Ga4NAs3 (#38)
functional: r²SCAN+SOC
atomic volume: 20 A^3/atom

Si5C3 (#160), +2% [0001] uniaxial strain
functional: non-SCC DFTB (tight binding)
remark: doubtful: it relaxed to a cell whose proportions differ from the given one's by over 8%
atomic volume: 15 A^3/atom